crystal & symmetry & system & theory & remark & result \\
\hline
CuScSiTe$_{4}$ & I-4 & - & r2SCAN & - & lowest optical phonon frequency at Γ (imaginary shown as negative) 42.89 cm^-1 \\
VCuPd$_{2}$ & I-4m2 & - & PBEsol & without LO-TO splitting & highest-frequency Γ mode without LO–TO splitting 236 cm^-1 \\
Rb$_{2}$AcYTeS$_{3}$ & Pm & - & PBEsol & - & compression modulus 35 GPa \\
NbAgCo3Ni & R3m & +1.5% biaxial strain in the (0001) plane & PBEsol & - & DOS within ~0.2 eV of E$_{F}$ 1.118 states/eV per atom; spin polarization near the Fermi level -45.68 %; largest local spin magnetic moment μ$_{spin}$ 0.869 μB; E$_{strain}$ 7.419 meV/atom; average in-plane stress (tensile positive) 6.117 GPa \\
In2GaF5 & I4mm & +2% uniaxial strain along [110] & rVV10 & - & lowest optical phonon frequency at Γ (imaginary shown as negative) 31.81 cm^-1 \\
ordered Al$_{0.25}$In$_{0.75}$N & P-43m & - & r2SCAN & doubtful & average high-frequency dielectric constant 6.832; polarization-averaged long-wavelength refractive index 2.614 \\
Cu$_{2}$ZnSnS$_{3}$Se & P1 & +1% uniaxial deformation along [010] & PBEsol & without LO-TO splitting & highest-frequency Γ mode without LO–TO splitting 327 cm^-1 \\
ordered Mg$_{0.5}$Zn$_{0.5}$S$_{0.875}$Se$_{0.125}$ & P3m1 & - & PET-OMat-S+D3(BJ) (machine-learned potential) & - & compression modulus 65 GPa \\
Y$_{3}$TiN$_{4}$ & Cmmm & - & HSE06 & - & calculated energy gap 0.00 eV \\
MgPb$_{3}$SnS$_{5}$ & R3m & -2.4% uniaxial deformation along [0001] & LDA & - & E$_{strain}$ 2.704 meV/atom; uniaxial stress σ (positive in tension) -1.557 GPa \\
RuSi & P2$_{1}$/c & - & r2SCAN & - & average volume per atom 12.9 Å^3/atom \\
AuIrSe$_{2}$ & R-3m & - & PBEsol & - & compression modulus 109 GPa \\
ZrSiC$_{2}$ & P3m1 & - & LDA & - & calculated energy gap 0.90 eV \\
InGa$_{3}$Al$_{2}$N$_{6}$ & Cm & - & PBEsol & without LO-TO splitting & highest-frequency Γ mode without LO–TO splitting 743 cm^-1 \\
ordered Sn$_{0.5}$Ge$_{0.5}$Te & Pm & - & r2SCAN+rVV10 & - & DOS within ~0.4 eV of E$_{F}$ 0.120 states/eV per atom; maximum phonon frequency at Γ (simulation cell) 196.6 cm^-1; enthalpy of mixing ΔH$_{mix}$ from the P3m1 end members GeTe and SnTe 8.263 meV/atom \\
Zr$_{8}$Pt$_{2}$AgAu & I4/mmm & ε$_{biax}$ = -2.4% in the (100) plane & LDA & - & DOS within ~0.4 eV of E$_{F}$ 0.678 states/eV per atom \\
GeSe & Cmcm & - & HSE06 & - & DOS within ~0.2 eV of E$_{F}$ 0.026 states/eV per atom \\
Ag$_{5}$Sn & C2 & - & HSE06 & - & calculated energy gap 0.00 eV \\
L10 NiPd & - & - & r2SCAN+SOC & - & DOS within ~0.2 eV of E$_{F}$ 1.300 states/eV per atom; largest local spin magnetic moment μ$_{spin}$ 0.925 μB; maximum on-site orbital magnetic moment (absolute value) 0.079 μB \\
Ba$_{2}$Zn$_{2}$Al & Immm & lattice fixed to that of Sr$_{2}$Zn$_{2}$Al & HSE06 & - & DOS within ~0.2 eV of E$_{F}$ 0.630 states/eV per atom \\
CdInAlSe$_{3}$Te & P1 & +1.2% uniaxial deformation along [100] & HSE06 & - & calculated smallest direct gap 2.138 eV \\
Ca$_{5}$Mg$_{3}$Si$_{4}$ & P-43m & - & r2SCAN & - & formation enthalpy -0.41 eV atom⁻¹ \\
Zr$_{2}$N & P-3m1 & - & LAK & - & formation enthalpy -1.29 eV atom⁻¹ \\
ordered GaP$_{0.4}$Sb$_{0.6}$ & I-4m2 & - & HSEsol & - & average volume per atom 24.6 Å^3/atom \\
C15 TiCo$_{2}$ & Fd-3m & [001]–[110] shear strain: +3.6% & r2SCAN & - & lowest optical phonon frequency at Γ (imaginary shown as negative) -34.57 cm^-1 \\
tetragonal BeCdGeS4 & I-4, No. 82 & - & PBEsol & - & average volume per atom 20.4 Å^3/atom \\
MnIn & P6/mmm & -2% uniaxial deformation along [11-20] & HSE06 & - & magnetization M 1.99 μ_B/atom \\
AuH$_{4}$WNS$_{4}$ & I-4 & - & HSE06+D3(BJ) & - & electron effective mass m* 2.58 m₀ \\
chalcopyrite AgInSe$_{2}$ & - & ε$_{biax}$ = +1.5% in the (110) plane & PET-OMat-S (machine-learned potential) & - & lowest optical phonon frequency at Γ (imaginary shown as negative) 29.36 cm^-1 \\
Pb$_{3}$Zn$_{3}$SeTe$_{5}$ & P3m1 & at 1.5 gigapascals & r2SCAN & without LO-TO splitting & highest-frequency Γ mode without LO–TO splitting 200 cm^-1 \\
Mg$_{2}$La$_{2}$Pd & I4/mmm & ε$_{biax}$ = -1.5% in the (001) plane & PBEsol & doubtful & E$_{strain}$ 2.049 meV/atom \\
Ba$_{4}$PbTe$_{5}$ & I4/mmm & - & PBEsol & - & electron effective mass m* 0.19 m₀ \\